DFT results

clean amorphous InGaZnO₄, surface Ga atom (bonded to H and 3 O; 1.9 Å below the adsorbate-free surface's top heavy atom) beside reacted SiH(NMe2)3 (split into C6H18N3Si (on O and Zn) and H (on Ga)), coverage 0.86 per nm² by r2SCAN+rVV10 (remark: one small patch, and a learned potential made the glass; other products may be lower) -> bonded Ga–H distance 1.53 Å, minimum Ga–O bond length 1.83 Å, longest Ga–O bond 1.91 Å